DFT results

[r2SCAN+rVV10] (001)-oriented SrNbO3/P4mm-PbZr0.5Ti0.5O3/SrNbO3 heterostructure with SrO-terminated electrodes under short-circuit boundary conditions, 17 cation planes thick, ending in (Zr,Ti)O2, ordered alloy, cubic perovskite SrNbO3 strained to fit the film, abrupt single-domain model, at the interface that the polarization points away from (remark: not checked against measurements): areal density of contacts from the film's O to the electrode's Sr = 25.2 per nm², shortest length of contacts from the film's O to the electrode's Sr = 2.53 Å, mean length of contacts from the film's O to the electrode's Sr = 2.53 Å, areal density of contacts from the film's Zr to the electrode's Sr = 12.6 per nm², shortest length of contacts from the film's Zr to the electrode's Sr = 3.41 Å, mean length of contacts from the film's Zr to the electrode's Sr = 3.41 Å